Tl<sub>2</sub>ZnSiS<sub>4</sub> in I-4, (110) surface plane; r²SCAN+rVV10 (remark: perhaps lowered by a distortion); surface energy: 0.41 J/m^2
Hf<sub>2</sub>TaNbC<sub>4</sub> in I-4m2; r2SCAN; density: 11.98 g cm⁻³; energy above the convex hull of competing phases: 10 meV/atom; E<sub>coh</sub>: 8.09 eV/atom; D(E<sub>F</sub>): 0.26 per eV per atom
Rh<sub>3</sub>GaAs in P4/nmm, He<sub>i</sub> defect; r2SCAN; change in total magnetic moment of the cell on adding one He atom: 0.00 Bohr magnetons
CuInTe<sub>2</sub> in P2<sub>1</sub>2<sub>1</sub>2<sub>1</sub>; HSE06; theoretical energy band gap: 1.11 eV [measured: CuInTe2 (chalcopyrite, I-42d): band gap 0.95 eV (298 K)]
Hf<sub>2</sub>ZrTa<sub>2</sub>Fe<sub>2</sub>Os<sub>5</sub>Ir<sub>3</sub>Al<sub>5</sub> in C2, (201) surface plane, spin polarization neglected; r2SCAN; surface energy: 2.80 J/m^2
Pd<sub>2</sub>Cu<sub>3</sub>Hg<sub>2</sub> in Cmmm, (010) surface plane; r2SCAN; surface energy: 0.45 J/m^2
Tl<sub>2</sub>Hf<sub>2</sub>O<sub>5</sub> in P-1; HSE06; theoretical direct gap E<sub>g</sub>^dir: 2.62 eV; theoretical energy gap including spin-orbit interaction: 2.21 eV
Ba<sub>4</sub>AsTe<sub>2</sub>Br in I4/mmm; r²SCAN+rVV10; shear modulus of elasticity: 18 GPa; E: 44 GPa
Sc<sub>6</sub>Hf<sub>4</sub>C<sub>8</sub>Bi in P2/m; r2SCAN; theoretical energy band gap: 0.00 eV
ZnZrO<sub>3</sub> in R-3, (0001) surface plane; the study of adsorption in HSE06 (starting from r²SCAN's structures); F adsorption energy (HSE06): 2.48 eV
Ga3Al2O6(AsO4) in R-3; r²SCAN+rVV10; volume: 9.9 Å3/atom
monoclinic GaTe in C2/m; HSE06; theoretical direct gap E<sub>g</sub>^dir: 1.74 eV [measured: band gap 1.8 eV (layered, 0 K)]
Ti<sub>3</sub>Ta<sub>3</sub>Ru<sub>8</sub>Sn<sub>2</sub> in Pm-3m; r²SCAN+rVV10; ΔH<sub>f</sub>: -0.52 eV/atom
Na3Sr2TaO6 in C2/m, (131) surface; r2SCAN (remark: on (131), nearest to O and Sr); energy of dissociatively adsorbed H<sub>2</sub> with adjacent fragments, using the r²SCAN functional: -0.56 eV
Cs2TlAgCl6 in Fm-3m; r²SCAN+rVV10; bulk modulus B: 34 GPa
NiW<sub>4</sub>S<sub>8</sub> in R3m; r2SCAN; volume: 17.4 Å3/atom